First-principles data

Q: What does binary-encounter-Bethe (BEB) theory on Hartree-Fock orbitals with an ωB97M-V threshold give for gaseous LaMe (name: methyllanthanum) (remark: not checked against measurements; its ionization threshold is unsure; Hartree-Fock's electronic state may differ from DFT's)?
A: The total electron-impact ionization cross section Q_ion(8 eV) is 2.86 Å², the total electron-impact ionization cross section Q_ion(10 eV) is 4.58 Å², the total electron-impact ionization cross section Q_ion(12 eV) is 6.01 Å², the total electron-impact ionization cross section Q_ion(15 eV) is 7.59 Å², the total electron-impact ionization cross section Q_ion(20 eV) is 9.51 Å² and the total electron-impact ionization cross section Q_ion(30 eV) is 11.2 Å².

Q: What does binary-encounter-Bethe (BEB) theory on Hartree-Fock orbitals with an ωB97M-V threshold give for gaseous InMe(OEt) (name: ethoxo(methyl)indium) (remark: not checked against measurements)?
A: The total electron-impact ionization cross section Q_ion(8 eV) is 0.0830 Å², the total electron-impact ionization cross section Q_ion(10 eV) is 0.394 Å², the total electron-impact ionization cross section Q_ion(12 eV) is 0.922 Å², the total electron-impact ionization cross section Q_ion(15 eV) is 2.13 Å², the total electron-impact ionization cross section Q_ion(20 eV) is 5.07 Å² and the total electron-impact ionization cross section Q_ion(30 eV) is 9.28 Å².

Q: What does binary-encounter-Bethe (BEB) theory on Hartree-Fock orbitals with an ωB97M-V threshold give for gaseous InMe2(PH3) (name: dimethyl(phosphine)indium) (remark: not checked against measurements)?
A: The total electron-impact ionization cross section Q_ion(8 eV) is 0.559 Å², the total electron-impact ionization cross section Q_ion(10 eV) is 1.19 Å², the total electron-impact ionization cross section Q_ion(12 eV) is 2.09 Å², the total electron-impact ionization cross section Q_ion(15 eV) is 3.64 Å², the total electron-impact ionization cross section Q_ion(20 eV) is 7.18 Å² and the total electron-impact ionization cross section Q_ion(30 eV) is 11.7 Å².

Q: What does binary-encounter-Bethe (BEB) theory on Hartree-Fock orbitals with an ωB97M-V threshold give for gaseous tBu (name: tert-butyl radical) (remark: not checked against measurements)?
A: The total electron-impact ionization cross section Q_ion(8 eV) is 0.145 Å², the total electron-impact ionization cross section Q_ion(10 eV) is 0.436 Å², the total electron-impact ionization cross section Q_ion(12 eV) is 0.681 Å², the total electron-impact ionization cross section Q_ion(15 eV) is 1.36 Å², the total electron-impact ionization cross section Q_ion(20 eV) is 3.73 Å² and the total electron-impact ionization cross section Q_ion(30 eV) is 7.35 Å².